Simulation summary

Calculations on a C atom (in a molecule with no bond to the surface; bonded to 3 H and N; one of 4 alike) of intact adsorbed Hf(NEtMe)4 on amorphous SiO2 bearing 4.1 silicon-bound CH3 groups per square nanometer (surface coverage 0.69 nm⁻²) with r2SCAN on r2SCAN+rVV10 geometries (remark: one small patch, and a learned potential made the glass) yield a ground-state Bader charge of C of 0.42 e, a QTAIM charge of C in the presence of the core hole, including the hole's charge of -0.76 e, an increase in the adsorbate's Bader electron population with the core hole (an overestimate of the charge transfer) of 0.04 and a peak-to-peak variation of the initial-state carbon 1s shift among like atoms of 0.28 eV.